Relaxed structures from a DFT study of CoSi2 (Fm-3m); fluorite-type structure, under a constant hydrostatic tension of 2 GPa, in shear on (001) along [110]

They can include metastable forms, forms that only their symmetry keeps from distorting, and reference structures, such as a clean host or a free molecule. Many lattices were held, and may come from another functional.

The crystal (CoSi2), relaxed in r2SCAN with its shear strain held at 1.4% and its other strains free, under a hydrostatic tension of 2 GPa:
{"group": "C2/m", "cell": {"a": 6.487, "b": 3.769, "c": 3.77, "beta": 124.73}, "sites": [["Co", "2a", 0, 0, 0], ["Si", "4i", 0.25, 0, 0.7469]]}

The crystal (CoSi2), relaxed in r2SCAN with its shear strain held at 3.5% and its other strains free, under a hydrostatic tension of 2 GPa:
{"group": "C2/m", "cell": {"a": 6.423, "b": 3.768, "c": 3.774, "beta": 123.96}, "sites": [["Co", "2a", 0, 0, 0], ["Si", "4i", 0.2498, 0, 0.7423]]}

The crystal (CoSi2), relaxed in r2SCAN with its shear strain held at 7% and its other strains free, under a hydrostatic tension of 2 GPa:
{"group": "C2/m", "cell": {"a": 6.318, "b": 3.767, "c": 3.789, "beta": 122.73}, "sites": [["Co", "2a", 0, 0, 0], ["Si", "4i", 0.2493, 0, 0.7342]]}

The crystal (CoSi2), relaxed in r2SCAN with its shear strain held at 10.5% and its other strains free, under a hydrostatic tension of 2 GPa:
{"group": "C2/m", "cell": {"a": 6.211, "b": 3.764, "c": 3.816, "beta": 121.62}, "sites": [["Co", "2a", 0, 0, 0], ["Si", "4i", 0.2483, 0, 0.7248]]}

The crystal (CoSi2), relaxed in r2SCAN with its shear strain held at 14% and its other strains free, under a hydrostatic tension of 2 GPa:
{"group": "C2/m", "cell": {"a": 6.115, "b": 3.749, "c": 3.867, "beta": 120.69}, "sites": [["Co", "2a", 0, 0, 0], ["Si", "4i", 0.2456, 0, 0.714]]}

The crystal (CoSi2), relaxed in r2SCAN with its shear strain held at 17.5% and its other strains free, under a hydrostatic tension of 2 GPa:
{"group": "C2/m", "cell": {"a": 6.037, "b": 3.732, "c": 3.908, "beta": 119.52}, "sites": [["Co", "2a", 0, 0, 0], ["Si", "4i", 0.2437, 0, 0.7058]]}

The crystal (CoSi2), relaxed in r2SCAN with its shear strain held at 21% and its other strains free, under a hydrostatic tension of 2 GPa:
{"group": "C2/m", "cell": {"a": 5.954, "b": 3.734, "c": 3.92, "beta": 118.05}, "sites": [["Co", "2a", 0, 0, 0], ["Si", "4i", 0.2448, 0, 0.703]]}

The crystal (CoSi2), relaxed in r2SCAN with its shear strain held at 15.75% and its other strains free, under a hydrostatic tension of 2 GPa:
{"group": "C2/m", "cell": {"a": 6.08, "b": 3.734, "c": 3.9, "beta": 120.22}, "sites": [["Co", "2a", 0, 0, 0], ["Si", "4i", 0.2434, 0, 0.7079]]}

The crystal (CoSi2), relaxed in r2SCAN with its shear strain held at 14.87% and its other strains free, under a hydrostatic tension of 2 GPa:
{"group": "C2/m", "cell": {"a": 6.1, "b": 3.739, "c": 3.886, "beta": 120.48}, "sites": [["Co", "2a", 0, 0, 0], ["Si", "4i", 0.2442, 0, 0.7104]]}

The crystal (CoSi2), relaxed in r2SCAN with its shear strain held at 24.5% and its other strains free, under a hydrostatic tension of 2 GPa:
{"group": "C2/m", "cell": {"a": 5.888, "b": 3.73, "c": 3.934, "beta": 116.5}, "sites": [["Co", "2a", 0, 0, 0], ["Si", "4i", 0.2456, 0, 0.7]]}

The crystal (CoSi2), relaxed in r2SCAN with its shear strain held at 28% and its other strains free, under a hydrostatic tension of 2 GPa:
{"group": "C2/m", "cell": {"a": 5.832, "b": 3.728, "c": 3.947, "beta": 114.89}, "sites": [["Co", "2a", 0, 0, 0], ["Si", "4i", 0.2465, 0, 0.6977]]}

The crystal (CoSi2), relaxed in r2SCAN with its shear strain held at 31.5% and its other strains free, under a hydrostatic tension of 2 GPa:
{"group": "C2/m", "cell": {"a": 5.793, "b": 3.724, "c": 3.96, "beta": 113.19}, "sites": [["Co", "2a", 0, 0, 0], ["Si", "4i", 0.2479, 0, 0.6958]]}

The crystal (CoSi2), relaxed in r2SCAN with its shear strain held at 35% and its other strains free, under a hydrostatic tension of 2 GPa:
{"group": "C2/m", "cell": {"a": 5.768, "b": 3.718, "c": 3.977, "beta": 111.47}, "sites": [["Co", "2a", 0, 0, 0], ["Si", "4i", 0.2499, 0, 0.6949]]}

The crystal (CoSi2), relaxed in r2SCAN with its shear strain held at 42% and its other strains free, under a hydrostatic tension of 2 GPa:
{"group": "C2/m", "cell": {"a": 6.497, "b": 3.712, "c": 3.606, "beta": 102.14}, "sites": [["Co", "2a", 0, 0, 0], ["Si", "4i", 0.1983, 0.5, 0.2085]]}

The crystal (CoSi2), relaxed in r2SCAN with its shear strain held at 40.25% and its other strains free, under a hydrostatic tension of 2 GPa:
{"group": "C2/m", "cell": {"a": 5.789, "b": 3.697, "c": 3.981, "beta": 108.48}, "sites": [["Co", "2a", 0, 0, 0], ["Si", "4i", 0.2393, 0.5, 0.2967]]}

The crystal (CoSi2), relaxed in r2SCAN with its shear strain held at 38.5% and its other strains free, under a hydrostatic tension of 2 GPa:
{"group": "C2/m", "cell": {"a": 5.767, "b": 3.707, "c": 3.985, "beta": 109.57}, "sites": [["Co", "2a", 0, 0, 0], ["Si", "4i", 0.2444, 0.5, 0.3015]]}

The crystal (CoSi2), relaxed in PBEsol with its shear strain held at 1.4% and its other strains free, under a hydrostatic tension of 2 GPa:
{"group": "C2/m", "cell": {"a": 6.49, "b": 3.771, "c": 3.772, "beta": 124.73}, "sites": [["Co", "2a", 0, 0, 0], ["Si", "4i", 0.25, 0, 0.7471]]}

The crystal (CoSi2), relaxed in PBEsol with its shear strain held at 3.5% and its other strains free, under a hydrostatic tension of 2 GPa:
{"group": "C2/m", "cell": {"a": 6.426, "b": 3.77, "c": 3.776, "beta": 123.96}, "sites": [["Co", "2a", 0, 0, 0], ["Si", "4i", 0.2498, 0, 0.7426]]}

The crystal (CoSi2), relaxed in PBEsol with its shear strain held at 7% and its other strains free, under a hydrostatic tension of 2 GPa:
{"group": "C2/m", "cell": {"a": 6.318, "b": 3.77, "c": 3.79, "beta": 122.73}, "sites": [["Co", "2a", 0, 0, 0], ["Si", "4i", 0.2495, 0, 0.7347]]}

The crystal (CoSi2), relaxed in PBEsol with its shear strain held at 10.5% and its other strains free, under a hydrostatic tension of 2 GPa:
{"group": "C2/m", "cell": {"a": 6.209, "b": 3.769, "c": 3.816, "beta": 121.63}, "sites": [["Co", "2a", 0, 0, 0], ["Si", "4i", 0.2489, 0, 0.7263]]}

The crystal (CoSi2), relaxed in PBEsol with its shear strain held at 14% and its other strains free, under a hydrostatic tension of 2 GPa:
{"group": "C2/m", "cell": {"a": 6.112, "b": 3.755, "c": 3.865, "beta": 120.68}, "sites": [["Co", "2a", 0, 0, 0], ["Si", "4i", 0.2469, 0, 0.7167]]}

The crystal (CoSi2), relaxed in PBEsol with its shear strain held at 17.5% and its other strains free, under a hydrostatic tension of 2 GPa:
{"group": "C2/m", "cell": {"a": 6.025, "b": 3.742, "c": 3.904, "beta": 119.54}, "sites": [["Co", "2a", 0, 0, 0], ["Si", "4i", 0.2458, 0, 0.7096]]}

The crystal (CoSi2), relaxed in PBEsol with its shear strain held at 21% and its other strains free, under a hydrostatic tension of 2 GPa:
{"group": "C2/m", "cell": {"a": 5.937, "b": 3.743, "c": 3.919, "beta": 118.13}, "sites": [["Co", "2a", 0, 0, 0], ["Si", "4i", 0.2471, 0, 0.7065]]}

The crystal (CoSi2), relaxed in PBEsol with its shear strain held at 24.5% and its other strains free, under a hydrostatic tension of 2 GPa:
{"group": "C2/m", "cell": {"a": 5.865, "b": 3.741, "c": 3.929, "beta": 116.56}, "sites": [["Co", "2a", 0, 0, 0], ["Si", "4i", 0.2486, 0, 0.7041]]}

The crystal (CoSi2), relaxed in PBEsol with its shear strain held at 28% and its other strains free, under a hydrostatic tension of 2 GPa:
{"group": "C2/m", "cell": {"a": 5.809, "b": 3.738, "c": 3.941, "beta": 114.92}, "sites": [["Co", "2a", 0, 0, 0], ["Si", "4i", 0.2494, 0.5, 0.2972]]}

The crystal (CoSi2), relaxed in PBEsol with its shear strain held at 31.5% and its other strains free, under a hydrostatic tension of 2 GPa:
{"group": "C2/m", "cell": {"a": 5.769, "b": 3.731, "c": 3.955, "beta": 113.22}, "sites": [["Co", "2a", 0, 0, 0], ["Si", "4i", 0.2469, 0.5, 0.2977]]}

The crystal (CoSi2), relaxed in PBEsol with its shear strain held at 38.5% and its other strains free, under a hydrostatic tension of 2 GPa:
{"group": "C2/m", "cell": {"a": 5.701, "b": 3.725, "c": 3.988, "beta": 109.84}, "sites": [["Co", "2a", 0, 0, 0], ["Si", "4i", 0.2369, 0.5, 0.2955]]}

The crystal (CoSi2), relaxed in PBEsol with its shear strain held at 35% and its other strains free, under a hydrostatic tension of 2 GPa:
{"group": "C2/m", "cell": {"a": 5.731, "b": 3.73, "c": 3.969, "beta": 111.52}, "sites": [["Co", "2a", 0, 0, 0], ["Si", "4i", 0.2426, 0.5, 0.2972]]}

The crystal (CoSi2), relaxed in RPBE with its shear strain held at 1.4% and its other strains free, under a hydrostatic tension of 2 GPa:
{"group": "C2/m", "cell": {"a": 6.58, "b": 3.823, "c": 3.824, "beta": 124.73}, "sites": [["Co", "2a", 0, 0, 0], ["Si", "4i", 0.25, 0, 0.7469]]}

The crystal (CoSi2), relaxed in RPBE with its shear strain held at 3.5% and its other strains free, under a hydrostatic tension of 2 GPa:
{"group": "C2/m", "cell": {"a": 6.515, "b": 3.822, "c": 3.829, "beta": 123.96}, "sites": [["Co", "2a", 0, 0, 0], ["Si", "4i", 0.2497, 0, 0.742]]}

The crystal (CoSi2), relaxed in RPBE with its shear strain held at 7% and its other strains free, under a hydrostatic tension of 2 GPa:
{"group": "C2/m", "cell": {"a": 6.407, "b": 3.82, "c": 3.846, "beta": 122.77}, "sites": [["Co", "2a", 0, 0, 0], ["Si", "4i", 0.249, 0, 0.7333]]}

The crystal (CoSi2), relaxed in RPBE with its shear strain held at 10.5% and its other strains free, under a hydrostatic tension of 2 GPa:
{"group": "C2/m", "cell": {"a": 6.301, "b": 3.814, "c": 3.884, "beta": 121.75}, "sites": [["Co", "2a", 0, 0, 0], ["Si", "4i", 0.2473, 0, 0.723]]}

The crystal (CoSi2), relaxed in RPBE with its shear strain held at 14% and its other strains free, under a hydrostatic tension of 2 GPa:
{"group": "C2/m", "cell": {"a": 6.216, "b": 3.79, "c": 3.944, "beta": 120.84}, "sites": [["Co", "2a", 0, 0, 0], ["Si", "4i", 0.2438, 0, 0.7114]]}

The crystal (CoSi2), relaxed in RPBE with its shear strain held at 17.5% and its other strains free, under a hydrostatic tension of 2 GPa:
{"group": "C2/m", "cell": {"a": 6.127, "b": 3.782, "c": 3.972, "beta": 119.59}, "sites": [["Co", "2a", 0, 0, 0], ["Si", "4i", 0.2433, 0, 0.7054]]}

The crystal (CoSi2), relaxed in RPBE with its shear strain held at 12.25% and its other strains free, under a hydrostatic tension of 2 GPa:
{"group": "C2/m", "cell": {"a": 6.258, "b": 3.803, "c": 3.913, "beta": 121.29}, "sites": [["Co", "2a", 0, 0, 0], ["Si", "4i", 0.2455, 0, 0.717]]}

The crystal (CoSi2), relaxed in RPBE with its shear strain held at 21% and its other strains free, under a hydrostatic tension of 2 GPa:
{"group": "C2/m", "cell": {"a": 6.043, "b": 3.783, "c": 3.983, "beta": 118.12}, "sites": [["Co", "2a", 0, 0, 0], ["Si", "4i", 0.2443, 0, 0.7022]]}

The crystal (CoSi2), relaxed in RPBE with its shear strain held at 24.5% and its other strains free, under a hydrostatic tension of 2 GPa:
{"group": "C2/m", "cell": {"a": 5.973, "b": 3.781, "c": 3.995, "beta": 116.55}, "sites": [["Co", "2a", 0, 0, 0], ["Si", "4i", 0.2454, 0, 0.6996]]}

The crystal (CoSi2), relaxed in RPBE with its shear strain held at 28% and its other strains free, under a hydrostatic tension of 2 GPa:
{"group": "C2/m", "cell": {"a": 5.92, "b": 3.778, "c": 4.009, "beta": 114.93}, "sites": [["Co", "2a", 0, 0, 0], ["Si", "4i", 0.2468, 0, 0.6977]]}

The crystal (CoSi2), relaxed in RPBE with its shear strain held at 31.5% and its other strains free, under a hydrostatic tension of 2 GPa:
{"group": "C2/m", "cell": {"a": 5.88, "b": 3.773, "c": 4.023, "beta": 113.24}, "sites": [["Co", "2a", 0, 0, 0], ["Si", "4i", 0.2485, 0, 0.6963]]}

The crystal (CoSi2), relaxed in RPBE with its shear strain held at 38.5% and its other strains free, under a hydrostatic tension of 2 GPa:
{"group": "C2/m", "cell": {"a": 5.805, "b": 3.768, "c": 4.063, "beta": 109.95}, "sites": [["Co", "2a", 0, 0, 0], ["Si", "4i", 0.2436, 0.5, 0.3034]]}

The crystal (CoSi2), relaxed in RPBE with its shear strain held at 42% and its other strains free, under a hydrostatic tension of 2 GPa:
{"group": "C2/m", "cell": {"a": 5.801, "b": 3.753, "c": 4.08, "beta": 108.17}, "sites": [["Co", "2a", 0, 0, 0], ["Si", "4i", 0.2357, 0.5, 0.2983]]}

The crystal (CoSi2), relaxed in RPBE with its shear strain held at 35% and its other strains free, under a hydrostatic tension of 2 GPa:
{"group": "C2/m", "cell": {"a": 5.841, "b": 3.771, "c": 4.041, "beta": 111.58}, "sites": [["Co", "2a", 0, 0, 0], ["Si", "4i", 0.2483, 0.5, 0.3042]]}
